Nb5In in P4/mmm by PET-OMAD-S (machine-learned potential) -> elastic constant C44 32.81 GPa, Voigt-Reuss-Hill Poisson ratio ν_VRH 0.381, longitudinal sound velocity v_l (polycrystalline) 4.625 km s⁻¹, speed of sound (shear waves, polycrystal) 2.031 km s⁻¹, Debye characteristic temperature from elastic data 259.6 K
Nb2RuSi2 in P4/mbm by PBEsol -> elastic constant C44 128.5 GPa, Voigt-Reuss-Hill Poisson ratio ν_VRH 0.260, longitudinal sound velocity v_l (polycrystalline) 7.113 km s⁻¹, speed of sound (shear waves, polycrystal) 4.052 km s⁻¹, Debye characteristic temperature from elastic data 544.7 K
rhombohedral AsP₃ in R3, #146 by HSE06 -> elastic constant C44 44.45 GPa, Voigt-Reuss-Hill Poisson ratio ν_VRH 0.247, longitudinal sound velocity v_l (polycrystalline) 4.746 km s⁻¹, speed of sound (shear waves, polycrystal) 2.749 km s⁻¹, Debye characteristic temperature from elastic data 333.5 K
tetragonal CaMgAg₅ intermetallic in I4̄m2, #119 by PET-OMat-S (machine-learned potential) -> elastic constant C44 12.45 GPa, Voigt-Reuss-Hill Poisson ratio ν_VRH 0.371, longitudinal sound velocity v_l (polycrystalline) 3.506 km s⁻¹, speed of sound (shear waves, polycrystal) 1.589 km s⁻¹, Debye characteristic temperature from elastic data 195.2 K
MgLa2N2 in I4/mmm by PET-OMat-S (machine-learned potential) -> elastic constant C44 56.48 GPa, Voigt-Reuss-Hill Poisson ratio ν_VRH 0.250, longitudinal sound velocity v_l (polycrystalline) 5.123 km s⁻¹, speed of sound (shear waves, polycrystal) 2.958 km s⁻¹, Debye characteristic temperature from elastic data 362.6 K
rhombohedral FrYS₂ (francium yttrium sulfide) in R3̄m, #166 by PBEsol -> elastic constant C44 26.51 GPa, Voigt-Reuss-Hill Poisson ratio ν_VRH 0.251, longitudinal sound velocity v_l (polycrystalline) 3.881 km s⁻¹, speed of sound (shear waves, polycrystal) 2.239 km s⁻¹, Debye characteristic temperature from elastic data 241.8 K
hexagonal Nb₂PdAl₃ intermetallic in P6₃/mmc, #194 by MACE-MPA-0 (machine-learned potential) -> elastic constant C44 72.72 GPa, Voigt-Reuss-Hill Poisson ratio ν_VRH 0.280, longitudinal sound velocity v_l (polycrystalline) 6.460 km s⁻¹, speed of sound (shear waves, polycrystal) 3.572 km s⁻¹, Debye characteristic temperature from elastic data 471.0 K
tetragonal Ni₇Al intermetallic in I4/mmm, #139 by EAM (force field) -> elastic constant C44 126.2 GPa, Voigt-Reuss-Hill Poisson ratio ν_VRH 0.317, longitudinal sound velocity v_l (polycrystalline) 5.759 km s⁻¹, speed of sound (shear waves, polycrystal) 2.979 km s⁻¹, Debye characteristic temperature from elastic data 447.1 K
trigonal IrAg₂CuAl₄ intermetallic in P3m1, #156 by PET-OMat-S (machine-learned potential) -> elastic constant C44 25.11 GPa, Voigt-Reuss-Hill Poisson ratio ν_VRH 0.383, longitudinal sound velocity v_l (polycrystalline) 4.533 km s⁻¹, speed of sound (shear waves, polycrystal) 1.977 km s⁻¹, Debye characteristic temperature from elastic data 263.6 K
tetragonal VMoRu intermetallic in P4/nmm, #129 by MACE-MPA-0 (machine-learned potential) -> elastic constant C44 97.68 GPa, Voigt-Reuss-Hill Poisson ratio ν_VRH 0.346, longitudinal sound velocity v_l (polycrystalline) 6.681 km s⁻¹, speed of sound (shear waves, polycrystal) 3.242 km s⁻¹, Debye characteristic temperature from elastic data 444.4 K
tetragonal YbHCl in P4/nmm, #129 by r2SCAN -> elastic constant C44 41.14 GPa, Voigt-Reuss-Hill Poisson ratio ν_VRH 0.235, longitudinal sound velocity v_l (polycrystalline) 3.575 km s⁻¹, speed of sound (shear waves, polycrystal) 2.103 km s⁻¹, Debye characteristic temperature from elastic data 274.4 K
tetragonal HgMgSe₂ (mercury magnesium selenide) in I4̄2d, #122 by PBEsol -> elastic constant C44 21.13 GPa, Voigt-Reuss-Hill Poisson ratio ν_VRH 0.366, longitudinal sound velocity v_l (polycrystalline) 3.436 km s⁻¹, speed of sound (shear waves, polycrystal) 1.577 km s⁻¹, Debye characteristic temperature from elastic data 175.3 K
tetragonal RhNiAl₂ intermetallic in P4/mmm, #123 by SevenNet-0 (machine-learned potential) -> elastic constant C44 57.70 GPa, Voigt-Reuss-Hill Poisson ratio ν_VRH 0.416
rhombohedral Ba₃Mo₂O₉ (barium molybdenum oxide) in R3̄c, #167 by PET-OMAD-S (machine-learned potential) -> elastic constant C44 13.47 GPa, largest normal-mode wavenumber at the simulation cell's Brillouin-zone center 820.4 cm^-1, Voigt-Reuss-Hill Poisson ratio ν_VRH 0.330, longitudinal sound velocity v_l (polycrystalline) 4.282 km s⁻¹, speed of sound (shear waves, polycrystal) 2.156 km s⁻¹, Debye characteristic temperature from elastic data 295.8 K
Sc2Hf2Co3 in R-3m by PET-OMat-S (machine-learned potential) -> elastic constant C44 63.50 GPa, Voigt-Reuss-Hill Poisson ratio ν_VRH 0.316, longitudinal sound velocity v_l (polycrystalline) 4.602 km s⁻¹, speed of sound (shear waves, polycrystal) 2.385 km s⁻¹, Debye characteristic temperature from elastic data 308.4 K
MgCd4Se5 in I-4 by PET-OMat-S (machine-learned potential) -> elastic constant C44 22.40 GPa, Voigt-Reuss-Hill Poisson ratio ν_VRH 0.342, longitudinal sound velocity v_l (polycrystalline) 3.653 km s⁻¹, speed of sound (shear waves, polycrystal) 1.792 km s⁻¹, Debye characteristic temperature from elastic data 194.4 K